Simulation summary

| Compound | Symmetry | System | Method | Remark | Result | experiment |
|---|---|---|---|---|---|---|
| W2IrB6 | Cmcm | - | HSE06 | - | theoretical band gap 0.0 eV | - |
| CrNbO4(010) slab | No. 13 | - | r2SCAN+U | - | surface energy 1.4 J/m2 | - |
| NaMg2Bi2 | C2/m | - | r2SCAN+rVV10 | - | bulk modulus 27 GPa | - |
| Ag2AsSc3Te4 | No. 166 | - | r2SCAN | - | net magnetic moment 0.0 μB/atom | - |
| chalcopyrite GeP2Zn | - | temperature: 300, mass of: Zn, mass: 28.1 | Boltzmann equation in r2SCAN, with Zn's mass set to 28.1 | - | mean lattice thermal conductivity at 300 K by the Boltzmann equation in r2SCAN, with one element's mass changed 43.69 W/(m K); lattice thermal conductivity in its best direction at 300 K by the Boltzmann equation in r2SCAN, with one element's mass changed 45.94 W/(m K); lattice thermal conductivity in its worst direction at 300 K by the Boltzmann equation in r2SCAN, with one element's mass changed 42.57 W/(m K); ratio of the best direction's lattice thermal conductivity to the worst's at 300 K by the Boltzmann equation in r2SCAN, with one element's mass changed 1.08; mean lattice thermal conductivity with one isotope of each element at 300 K by the Boltzmann equation in r2SCAN, with one element's mass changed 46.96 W/(m K); mean width of the phonons, as a share of their frequency, at 300 K by the Boltzmann equation in r2SCAN, with one element's mass changed 0.78 % | - |
| Al6Ge2Ru(10-10) slab | No. 189 | - | r2SCAN | - | work function 4.0 eV | - |
| Al2Zr3 | No. 136 | - | r2SCAN | the magnetic order is undecided | net magnetic moment 0.1 μB/atom | - |
| Nd3SrTe4 | No. 186 | - | r2SCAN | 4f moments left out | net magnetic moment 0.0 μB/atom | - |
| Hf3Li2N4 | No. 166 | spin-orbit: if heavy | Eliashberg theory (on r2SCAN's linear response, with PBEsol's spin-orbit correction) | - | coherence length without defects in r2SCAN, with any correction for spin-orbit coupling 23 nm; spread of the superconducting gap over the Fermi surface in r2SCAN, with any correction for spin-orbit coupling 49 %; product of λ and the phonons' mean square energy in r2SCAN, with any correction for spin-orbit coupling 1233 meV² | - |
| Co3Se4 | No. 12 | - | LDA | - | density 7.86 g/cm³; energy above competing phases 27 meV/atom; states at Fermi level 0.79 per eV per atom | Co3Se4 (bornhardtite, Fd-3m): density 6.166 g/cm³ (calculated from X-ray cell) |
| NbW3 | No. 225 | - | r2SCAN | - | bulk modulus 285 GPa | - |
| Al2B6Sc | No. 191 | - | r2SCAN | - | volume 9 Å³/atom | - |
| Ga3Ir2 | No. 60 | - | r2SCAN | - | bulk modulus 171 GPa | - |
| ordered Mg0.5Zn0.5Te | No. 156 | - | r2SCAN+rVV10 | - | volume 31 Å³/atom | - |
| GeSn8 | No. 1 | - | r2SCAN | - | density 5.19 g/cm³; energy above competing phases 65 meV/atom; cohesive energy 3.23 eV/atom | - |
| TiW7 | P4/mmm | - | Eliashberg theory (on r2SCAN's linear response, with PBEsol's spin-orbit correction) | - | Sommerfeld coefficient γ in r2SCAN, with any correction for spin-orbit coupling 7.45 mJ/(mol K²); superconducting temperature by anisotropic Eliashberg theory in r2SCAN, with any correction for spin-orbit coupling 0.0 K; electron-phonon coupling λ 0.17; superconducting temperature by isotropic Eliashberg theory in r2SCAN, with any correction for spin-orbit coupling 0.0 K; product of λ and the phonons' mean square energy in r2SCAN, with any correction for spin-orbit coupling 86 meV²; logarithmic mean energy of the phonons that couple 19.9 meV | - |